Formula	Space group	Functional	Result
MoRuP2	P63/mmc	DFT-r2SCAN	orbital-resolved DOS at EF for Mo 4d (eV⁻¹ per Mo atom) 0.25; orbital-resolved DOS at EF for Ru 4d (eV⁻¹ per Ru atom) 0.97; orbital-resolved DOS at EF for P 3p (eV⁻¹ per P atom) 0.13
Ni2PtGe	Cmcm	DFT-r2SCAN	orbital-resolved DOS at EF for Ni 3d (eV⁻¹ per Ni atom) 0.73; orbital-resolved DOS at EF for Pt 5d (eV⁻¹ per Pt atom) 0.34; orbital-resolved DOS at EF for Ge 4s (eV⁻¹ per Ge atom) 0.062; orbital-resolved DOS at EF for Ge 4p (eV⁻¹ per Ge atom) 0.27
GeLa₄Pd₁₂	#229	DFT-r2SCAN	orbital-resolved DOS at EF for La 5d (eV⁻¹ per La atom) 0.24; orbital-resolved DOS at EF for La 4f (eV⁻¹ per La atom) 0.036; orbital-resolved DOS at EF for Pd 4d (eV⁻¹ per Pd atom) 0.12; orbital-resolved DOS at EF for Ge 4s (eV⁻¹ per Ge atom) 0.018; orbital-resolved DOS at EF for Ge 4p (eV⁻¹ per Ge atom) 0.66
AuCa₂Ga₇	#99	DFT-r2SCAN	orbital-resolved DOS at EF for Ca 3d (eV⁻¹ per Ca atom) 0.16; orbital-resolved DOS at EF for Au 5d (eV⁻¹ per Au atom) 0.057; orbital-resolved DOS at EF for Ga 4s (eV⁻¹ per Ga atom) 0.040; orbital-resolved DOS at EF for Ga 4p (eV⁻¹ per Ga atom) 0.18
HfZr9Al2	P4/mmm	DFT-r2SCAN	orbital-resolved DOS at EF for Hf 5d (eV⁻¹ per Hf atom) 0.95; orbital-resolved DOS at EF for Zr 4d (eV⁻¹ per Zr atom) 0.94; orbital-resolved DOS at EF for Al 3p (eV⁻¹ per Al atom) 0.33
CaScMg4	C2/m	DFT-r2SCAN	orbital-resolved DOS at EF for Ca 3d (eV⁻¹ per Ca atom) 0.57; orbital-resolved DOS at EF for Sc 3d (eV⁻¹ per Sc atom) 1.59
AlAu₂SrZn	#119	DFT-r2SCAN	orbital-resolved DOS at EF for Sr 4d (eV⁻¹ per Sr atom) 0.63; orbital-resolved DOS at EF for Au 5d (eV⁻¹ per Au atom) 0.085; orbital-resolved DOS at EF for Zn 3d (eV⁻¹ per Zn atom) 0.007; orbital-resolved DOS at EF for Al 3p (eV⁻¹ per Al atom) 0.75
Al₄Ni₁₅Rh	#123	DFT-r2SCAN	orbital-resolved DOS at EF for Ni 3d (eV⁻¹ per Ni atom) 0.76; orbital-resolved DOS at EF for Rh 4d (eV⁻¹ per Rh atom) 1.03; orbital-resolved DOS at EF for Al 3p (eV⁻¹ per Al atom) 0.16
AuPd₈Sb₂	#8	DFT-r2SCAN	orbital-resolved DOS at EF for Pd 4d (eV⁻¹ per Pd atom) 0.35; orbital-resolved DOS at EF for Au 5d (eV⁻¹ per Au atom) 0.16; orbital-resolved DOS at EF for Sb 5s (eV⁻¹ per Sb atom) 0.080; orbital-resolved DOS at EF for Sb 5p (eV⁻¹ per Sb atom) 0.50
Y6Sb2AsTe3	C2/m	r2SCAN+rVV10	orbital-resolved DOS at EF for Te 5p (eV⁻¹ per Te atom) 0.071
La2CoCu3	Pmm2	DFT-r2SCAN	orbital-resolved DOS at EF for La 5d (eV⁻¹ per La atom) 0.94; orbital-resolved DOS at EF for La 4f (eV⁻¹ per La atom) 0.087; orbital-resolved DOS at EF for Co 3d (eV⁻¹ per Co atom) 0.48; orbital-resolved DOS at EF for Cu 3d (eV⁻¹ per Cu atom) 0.075
Ta₄Zn₃	#191	DFT-r2SCAN	orbital-resolved DOS at EF for Ta 5d (eV⁻¹ per Ta atom) 0.54; orbital-resolved DOS at EF for Zn 3d (eV⁻¹ per Zn atom) 0.015